Computed values

Bi₂FeScO₆ (space group P2₁) | r2SCAN+U, at 0 K, by one route | spontaneous polarisation: 80.4 μC/cm²
CeHf3O8 (space group P-1) | HSE06 | static dielectric constant: 22
La3Sc2Ga3O12 (space group Ia-3d) | r2SCANh, of the electrons alone, at long wavelengths | birefringence: 0.000 | refractive index: 1.959
CsKWO₂F₄ (space group Ama2), temperature: 300 | Boltzmann equation in PET-MAD, on a structure that the potential relaxed and DFT didn't | mean width of the phonons, as a share of their frequency, at 300 K by the Boltzmann equation in a learned potential: 9.00 %
Zr₃TiNb₄O₁₂N₄ (space group P1) | HSE06 | electronic permittivity: 6.50 | lowest optical vibration at Γ: 101 cm⁻¹ | highest vibration at Γ, with the longitudinal shift: 849 cm⁻¹
Ta₂O₃Cl₃ (space group Amm2), gap: G0W0, wavelength: 419, thickness: 500 | G0W0@r2SCAN | calculated band gap by G0W0 to which the spectrum is moved: 2.25 eV
BaLaNb₂O₃N₃ (space group P1) | HSE06 | electronic permittivity: 6.79 | lowest optical vibration at Γ: 82 cm⁻¹ | highest vibration at Γ, with the longitudinal shift: 965 cm⁻¹
CdAs₂ (space group I4₁22), temperature: 300 | Boltzmann equation in r2SCAN | mean lattice thermal conductivity at 300 K by the Boltzmann equation in r2SCAN: 3.41 W/(m K) | lattice thermal conductivity in r2SCAN at 300 K in the worst direction: 2.63 W/(m K) | ratio of the lattice thermal conductivity in r2SCAN at 300 K in the best direction to that in the worst: 1.9 | mean width of the phonons, as a share of their frequency, in r2SCAN at 300 K: 2.0 % | share of the lattice thermal conductivity that is tunnelling between modes at 300 K by the Boltzmann equation in r2SCAN: 2.63 %
RbInSn₃Ge₂ (space group Cmc2₁), temperature: 300 | Boltzmann equation in PET-MAD, on a structure that the potential relaxed and DFT didn't | mean width of the phonons, as a share of their frequency, at 300 K by the Boltzmann equation in a learned potential: 1.07 % | share of the lattice thermal conductivity that is tunnelling between modes at 300 K by the Boltzmann equation in a learned potential: 3.42 % | share of the heat-carrying phonons' scattering that is by four-phonon collisions at 300 K by the Boltzmann equation in a learned potential: 8.3 % | free path beyond which half of the heat is carried at 300 K by the Boltzmann equation in a learned potential: 40.2 nm
HgSn₂As₂ (space group R3̄m) | r2SCAN+rVV10 | spin polarisation of the current, negative for the minority spin: 0.00 % | root-mean-square Fermi velocity: 9.87 10⁵ m/s | lowest plasma frequency of any direction: 4.32 eV | resistivity times mean free path: 17.9 10⁻¹⁶ Ω m² | resistivity times mean free path, along the best axis: 15.7 10⁻¹⁶ Ω m² | resistivity times mean free path, along the worst axis: 24.7 10⁻¹⁶ Ω m²
SnTe₂ (space group P3̄m1) | optB86b-vdW | volume: 31 Å³ per atom
Ta₂WRu (space group Fm3̄m) | r2SCAN, for the best-conducting or the mean polarisation (remark: above a zero of ε1 at 0.47 eV that is too damped to count) | energy of the lowest plasmon for the best-conducting or the mean polarisation: 15.90 eV